First-principles data

PET-OMat-S+D3(BJ) (machine-learned potential) gives MgBe3Se4 (P6_3mc) a mean lattice thermal conductivity at 300 K of 20.02 W/(m K), a lattice thermal conductivity across the c axis at 300 K of 18.12 W/(m K), a lattice thermal conductivity along the c axis at 300 K of 23.81 W/(m K) and a mean lattice thermal conductivity at 300 K with a single isotope of each element of 22.34 W/(m K).